Calculated properties

According to DFT (r2SCAN), the (10-10) surface of MgHfAs2 in R-3m (5.5 Å film) (remark: doubtful: it includes the strain energy of another functional's geometry) has a surface energy σ of 1.1 J/m2.
According to mBEEF, the (100) surface plane of Hf₂PdGe₂ (hafnium palladium germanide) in #127 (d_slab = 9.8 Å) (remark: doubtful: it includes the strain energy of another functional's geometry) has a surface energy σ of 1.9 J/m2.
At the DFT (LDA) level, the (110) surface of IrNiO4 in I41md (8.8 Å film) (remark: doubtful: it includes the strain energy of another functional's geometry) shows a surface energy σ of 2.1 J/m2.
According to SG4, the (001) surface plane of Au₅Cu₄ intermetallic in #139 (d_slab = 7.3 Å) (remark: doubtful: it includes the strain energy of another functional's geometry) has a surface energy σ of 1.4 J/m2.
According to optB88-vdW, the (010) surface plane of TaMoN (tantalum molybdenum nitride) in #8 (d_slab = 7.3 Å) (remark: doubtful: it includes the strain energy of another functional's geometry) has a surface energy σ of 2.9 J/m2.
At the hybrid DFT (HSE06) level, the (11-20) surface of Sr3Bi2 in P-3m1 (5.6 Å film) shows a surface energy σ of 0.5 J/m2.
According to DFT (PBEsol), the (001) surface plane of YNiGe₂ (yttrium nickel germanide) in #63 (d_slab = 8.3 Å) has a surface energy σ of 1.2 J/m2.
According to DFT (r2SCAN), the (010) Al₄InAs₃Sb₂ surface in #44 (d_slab = 8.4 Å) has a surface energy σ of 0.7 J/m2.
At the DFT (PBEsol) level, the (110) surface plane of WIr intermetallic in #123 (d_slab = 5.8 Å) shows a surface energy σ of 3.8 J/m2.
At the hybrid DFT (HSE06) level, the (110) surface plane of CrAl intermetallic in #129 (d_slab = 12.6 Å) (remark: doubtful: it includes the strain energy of another functional's geometry) shows a surface energy σ of 2.1 J/m2.
According to PET-MAD-S 1.6 (machine-learned potential), the (101) surface of CaSc2Pt3 in P4/mmm (12.4 Å film) has a surface energy σ of 1.6 J/m2.
According to r2SCAN+rVV10, the (010) surface plane of V₂FePt₃ intermetallic in #65 (d_slab = 11.3 Å) (remark: not the ground state; doubtful: it includes the strain energy of another functional's geometry) has a surface energy σ of 2.9 J/m2.
At the MACE-MPA-0 (machine-learned potential) level, the (110) surface plane of Ta₃Ru intermetallic in #225 (d_slab = 6.8 Å) shows a surface energy σ of 2.6 J/m2.
At the DFT (LDA) level, the (100) AlIn₂PSb₂ surface in #119 (d_slab = 8.8 Å) (remark: doubtful: it includes the strain energy of another functional's geometry) shows a surface energy σ of 0.6 J/m2.
According to PET-MAD-S 1.6 (machine-learned potential), the (010) surface plane of CaSn₂S₅ (calcium tin sulfide) in #2 (d_slab = 12.8 Å) has a surface energy σ of 0.5 J/m2.
At the HSEsol level, the (010) surface of CuGe2As3 in Cc (17.8 Å film) shows a surface energy σ of 0.8 J/m2.
At the DFT (r2SCAN) level, the (110) surface plane of WTiO₄ (tungsten titanium oxide) in #26 (d_slab = 3.6 Å) shows a surface energy σ of 0.5 J/m2.
According to r2SCAN+SOC, the (001) surface plane of BaInAs (barium indium arsenide) in #62 (d_slab = 9.5 Å) has a surface energy σ of 0.5 J/m2.
According to HSE12s, the (11-20) surface plane of RbCrVCl₆ (rubidium chromium vanadium chloride) in #149 (d_slab = 12.4 Å) (remark: doubtful: it includes the strain energy of another functional's geometry) has a surface energy σ of 0.4 J/m2.
At the r2SCAN+rVV10 level, the (11-20) surface plane of CoCuSnBi intermetallic in #156 (d_slab = 6.1 Å) shows a surface energy σ of 1.3 J/m2.
According to r2SCAN+SOC, the (100) surface plane of PtAg₃ intermetallic in #139 (d_slab = 4.0 Å) has a surface energy σ of 1.2 J/m2.
At the r2SCAN+SOC level, the (110) surface of Hf3CuC in Cmcm (12.6 Å film) (remark: doubtful: it includes the strain energy of another functional's geometry) shows a surface energy σ of 2.4 J/m2.
According to hybrid DFT (HSE06), the (001) surface plane of In₂HfO₅ (indium hafnium oxide) in #63 (d_slab = 10.7 Å) has a surface energy σ of 1.1 J/m2.
According to hybrid DFT (HSE06), the (101) surface of Ti4NbGe3 in I4/mcm (11.3 Å film) (remark: doubtful: it includes the strain energy of another functional's geometry) has a surface energy σ of 1.9 J/m2.